{"formula": "Ti substituting for Ni at the NiAl(110)/Ta-terminated WC-type TaN(0001) coincidence interface", "case": "1 solute per 1.51 nm², 13:20 surface unit cell match, twist angle 16.1°, TaN strain 1.5% and -0.6%", "xc": "RPBE", "remark": "not checked against measurements; an idealized interface, with no sites tried inside the TaN", "segregation energy at the most stable site, relative to a substitutional site in bulk NiAl (negative = favorable segregation) [eV]": -1.05}
{"formula": "W substituting for Ni at the coincidence interface of NiAl(110) with N-terminated wurtzite AlN(000-1)", "case": "one solute atom per 0.93 nm², matched at 8:11 surface cells, rotated by 12.4°, AlN strained by 3.7% and -2.7%", "xc": "RPBE", "remark": "not checked against measurements; an idealized interface, with no sites tried inside the AlN", "segregation energy at the most stable site, relative to a substitutional site in bulk NiAl (negative = favorable segregation) [eV]": -0.95}